Calculated properties

DyZnGa(10-12) (P63/mmc) was studied in r²SCAN, where its surface energy γ equals 1.1 J/m^2.
Within r²SCAN, Mn6Fe7(011) (P-1) is found to have a surface energy γ of 2.1 J/m^2.
Cu2HgSnTe3Se(021) (Cm) was studied in r2SCAN+rVV10, where its surface energy γ equals 0.5 J/m^2.
Within r2SCAN+rVV10, K2Nb3Br9(11-1) (C2/m) (remark: perhaps lowered by a distortion) is found to have a surface energy γ of 0.2 J/m^2.
Rh3Pb7(110) (Im-3m) was studied in r²SCAN, where its surface energy γ equals 0.6 J/m^2.
Sc2Cu2In(001) (P4/mbm) was studied in r²SCAN, where its surface energy γ equals 1.5 J/m^2.
ZnIn2GeN4(102) (I-42m) was studied in r²SCAN, where its surface energy γ equals 1.7 J/m^2.
Ca2MnGe2O7(102) (P-421m) was studied in r²SCAN, where its surface energy γ equals 0.9 J/m^2.
Within r²SCAN, the (110) surface of Nb2NiSi2 (Immm) (no spin) is found to have a surface energy γ of 2.4 J/m^2.
Al5Se8(210) (F-43m) was studied in PBEsol (remark: perhaps lowered by a distortion), where its surface energy γ equals 0.3 J/m^2.
Within r²SCAN, chalcopyrite Ga0.5Al0.5As(110) is found to have a surface energy γ of 0.8 J/m^2.
Within r2SCAN+rVV10, TlBiF4(011) (P21/m) is found to have a surface energy γ of 0.5 J/m^2.
MnFeAl(10-10) (P63/mmc) was studied in r²SCAN (remark: perhaps lowered by a distortion), where its surface energy γ equals 2.3 J/m^2.
Within r²SCAN, Mn3ZnC(310) (Pm-3m) is found to have a surface energy γ of 2.0 J/m^2.
Sc2RuZn3(02-21) (R-3m) was studied in r²SCAN, where its surface energy γ equals 1.5 J/m^2.
Within r²SCAN, ordered Sc4Zr0.5Ti4.5B18(01-12) (R-3m) is found to have a surface energy γ of 2.9 J/m^2.